VSn$_2$S$_6$ (space group C2/m, no. 12) | HSE06+D3(BJ) | magnetic moment: 0.11 Bohr magnetons per atom
MnFe$_3$Co$_2$Ni$_2$ (space group Amm2, no. 38), at 15 GPa | SOGGA11 | magnetic moment: 0.95 Bohr magnetons per atom
Hf$_4$FeZn$_3$ (space group P4/mmm, no. 123), spins ferromagnetic | HSE12s | magnetic moment: 0.25 Bohr magnetons per atom
Ti2TaFe (space group I4/mmm) | DFT (PBEsol) | magnetic moment: 0.03 Bohr magnetons per atom
europium polonide (space group Fm-3m, no. 225) | HSE06 hybrid DFT | magnetic moment: 3.50 Bohr magnetons per atom
RuAg$_4$Cu$_5$ (space group P3m1, no. 156) | DFT-LDA | magnetic moment: 0.00 Bohr magnetons per atom
MnTcF6 (space group Fm-3m), spins ferromagnetic | r2SCAN meta-GGA | magnetic moment: 0.25 Bohr magnetons per atom
HfFe4Al8 (space group I4/mmm), at 5 GPa | PBEsol+SOC | magnetic moment: 0.35 Bohr magnetons per atom
Co$_8$Al (space group I4/mmm, no. 139), spins ferromagnetic | DFT (PBEsol) | magnetic moment: 1.26 Bohr magnetons per atom
Cr$_2$ZrTi$_2$CO$_4$ (space group Imm2, no. 44) | r2SCAN meta-GGA (remark: doubtful) | magnetic moment: 0.63 Bohr magnetons per atom
FePt$_2$Ni (space group Pmmm, no. 47) | MS-B86bl | magnetic moment: 1.18 Bohr magnetons per atom
PbMnMgF6 (space group P312) | DFT (PBEsol) | magnetic moment: 0.56 Bohr magnetons per atom
Mn$_3$Au$_4$In (space group I4/mmm, no. 139) | mBEEF (remark: not the ground state) | magnetic moment: 1.62 Bohr magnetons per atom
FeCo$_3$Zn$_4$ (space group P4/mmm, no. 123), -3% biaxial strain in the (001) plane | DFT (PBEsol) | magnetic moment: 0.73 Bohr magnetons per atom
Fe4PtPd (space group F-43m), spins parallel | HSE06 hybrid DFT | magnetic moment: 2.04 Bohr magnetons per atom
chromium(II) phosphide (space group P4/mbm, no. 127) | TM | magnetic moment: 0.59 Bohr magnetons per atom